First-principles data

Within r²SCAN+rVV10, monoclinic CoSc6Te5 (C2/m, #12) is found to have a magnitude of the spin contribution to the cobalt magnetic moment in the presence of SOC of 0.34 μB. Within r2SCAN meta-GGA, hexagonal CoTe (P63/mmc, #194) is found to have a magnitude of the spin contribution to the cobalt magnetic moment in the presence of SOC of 1.53 μB. trigonal CePuPBr2 (P3m1, #156) was studied in r²SCAN+rVV10, where its magnitude of the spin contribution to the cerium magnetic moment in the presence of SOC equals 0.92 μB, its magnitude of the spin contribution to the plutonium magnetic moment in the presence of SOC equals 4.71 μB and its total spin moment M_spin with spin–orbit coupling (SOC) equals 4.34 μB per formula unit. Within r²SCAN+U+rVV10, orthorhombic Rb2FeSnCl6 (Immm, #71) is found to have a magnitude of the spin contribution to the iron magnetic moment in the presence of SOC of 3.57 μB. Pa3Pu2O9 (I-4m2) was studied in r²SCAN+U, where its magnitude of the spin contribution to the protactinium magnetic moment in the presence of SOC equals 0.28 μB, its magnitude of the spin contribution to the plutonium magnetic moment in the presence of SOC equals 4.34 μB and its total spin moment M_spin with spin–orbit coupling (SOC) equals 11.71 μB per formula unit. Within r2SCAN meta-GGA, RuIrF6 (P312) is found to have a magnitude of the spin contribution to the ruthenium magnetic moment in the presence of SOC of 0.61 μB. monoclinic Cs2NpCl4F2 (C2/m, #12) was studied in r²SCAN+rVV10, where its magnitude of the spin contribution to the neptunium magnetic moment in the presence of SOC equals 2.37 μB and its total spin moment M_spin with spin–orbit coupling (SOC) equals 2.87 μB per formula unit. orthorhombic MnSb3 (Pnma, #62) was studied in r2SCAN meta-GGA, where its magnitude of the spin contribution to the manganese magnetic moment in the presence of SOC equals 3.86 μB and its total spin moment M_spin with spin–orbit coupling (SOC) equals 3.67 μB per formula unit.